Computed values

PbSnSe2, sheet, two layers, turned 180°, Pb over Se; LDA; electronic DOS in a window of about ±0.2 eV centered on the Fermi energy: 0.258 states/eV per atom
Ni2AsSe2, sheet, two layers, parallel, Se over As; vdW-DF; electronic DOS in a window of about ±0.2 eV centered on the Fermi energy: 0.535 states/eV per atom
SnZnS2, atomically thin sheet, 2L, θ = 0°, S-over-hollow registry; HSE06; electronic DOS in a window of about ±0.2 eV centered on the Fermi energy: 0.184 states/eV per atom
NbSeTe, sheet; LDA; electronic DOS in a window of about ±0.2 eV centered on the Fermi energy: 1.040 states/eV per atom